DFT results

Formula  System  Method  Remark  E_seg relative to a substitutional site in bulk Ir (negative if bound) [eV]
Al solute at the Σ7(321)[-111] STGB of fcc Ir  Ir substitutional site, 2.5 Å off the boundary plane, 1 solute/0.83 nm²  r2SCAN  this method missed its lab check  0.08